DFT results

r2SCAN+rVV10 gives AlMe2Cl adsorbed on bare β-Si3N4(10-10) (coverage 0.76 per nm², reacted: split into AlCH3 (on N), CH3 (on Si) and Cl (on Si), 1 Al-C and 1 Al-Cl bonds opened) a shortest bond length between an Al atom of the adsorbate and an N atom of the surface of 1.84 angstrom, a shortest bond length between an Cl atom of the adsorbate and an Si atom of the surface of 2.06 angstrom and a shortest bond length between an C atom of the adsorbate and an Si atom of the surface of 1.84 angstrom. r2SCAN+rVV10 predicts that AlMe3 adsorbed on a free monolayer of h-BN (adsorbed without dissociation, 0.74/nm²) has a shortest bond length between an Al atom of the adsorbate and an N atom of the surface of 2.47 angstrom and a largest Al-C bond length change upon adsorption of 0.014 angstrom. vdW-DF2 gives AlHMe2 adsorbed on TiN(111), with a full layer of NH in the places of the next N (adsorbed without dissociation, 1.08/nm²) (remark: an idealized termination; at best metastable, as a reacted form is lower in r2SCAN+rVV10) a shortest bond length between an Al atom of the adsorbate and an N atom of the surface of 2.10 angstrom. r2SCAN+rVV10 predicts that AlMe2(OiPr) adsorbed on bare AlN(10-10) (adsorbed without dissociation, 0.59/nm²) (remark: at best metastable, as a reacted form is lower in r2SCAN+rVV10) has a shortest bond length between an Al atom of the adsorbate and an N atom of the surface of 1.91 angstrom, a shortest bond length between an O atom of the adsorbate and an Al atom of the surface of 1.81 angstrom, a largest Al-O bond length change upon adsorption of 0.203 angstrom, a largest C-O bond length change upon adsorption of 0.036 angstrom and a largest Al-C bond length change upon adsorption of 0.033 angstrom.